DFT results

With PET-MAD-S 1.6 (machine-learned potential), we obtain for tetragonal ordered Ge0.5Si2.5N4 (I-4) (+1.5% biaxial strain in the (100) plane) a mean atomic volume of 10.0 Å³/atom.
Calculations on YMoFe11 (Imm2) with DFT (PBE) yield a mean atomic volume of 12.9 Å³/atom.
With DFT (PBE), we obtain for tetragonal Ba1 Cd1 F1 P1 (P4/nmm) (+3% biaxial strain in the (001) plane) a mean atomic volume of 23.7 Å³/atom.
With DFT (PBEsol), we obtain for InAlSb2 (I-42d) a mean atomic volume of 31.8 Å³/atom.
Calculations on orthorhombic Si4 Ti1 V1 (Amm2) (+1.5% uniaxial strain along [001]) with PET-OMat-S (machine-learned potential) yield a mean atomic volume of 13.9 Å³/atom.
With BLYP, we obtain for B20 RuGe (P213) (at 4 GPa) a mean atomic volume of 15.4 Å³/atom.
Calculations on full-Heusler MnRh2Ti with r²SCAN+rVV10 yield a mean atomic volume of 14.2 Å³/atom.
Calculations on cubic Nb1 Ti7 (Im-3m) with DFT (PBE) yield a mean atomic volume of 17.2 Å³/atom.
Calculations on tetragonal Bi1 Ga1 (P4/mmm) with DFT (PBE) yield a mean atomic volume of 26.7 Å³/atom.
With DFT (PBE), we obtain for tetragonal C1 In1 N1 Zr1 (P4/mmm) a mean atomic volume of 13.3 Å³/atom.
With r²SCAN+rVV10, we obtain for hexagonal ordered Sc0.5Al0.5N (P-6m2) a mean atomic volume of 11.6 Å³/atom.
Calculations on hexagonal Fe2 Pd1 (P-6m2) with SevenNet-l3i5 (machine-learned potential) yield a mean atomic volume of 13.5 Å³/atom.